Computed values

gas-phase Co(CH2CHCH2)(CO)3 + SiH(CH3)3 ligand-exchange product complex before dissociation into CoH(CO)3 and Si(CH2CHCH2)(CH3)3, singlet state by ωB97X-D3(BJ) => Co-C distance (bond that the reaction breaks) 2.07 Å, Co-C Mayer bond order (bond that the reaction breaks) 1.16, Si-H distance (bond that the reaction breaks) 4.70 Å, Si-H Mayer bond order (bond that the reaction breaks) 0.00, Co-H distance (bond that the reaction forms) 1.47 Å, Co-H Mayer bond order (bond that the reaction forms) 0.75